Calculated properties

According to HSE06 hybrid DFT, CdGeAsP (I212121) has a calculated band gap of 1.04 eV.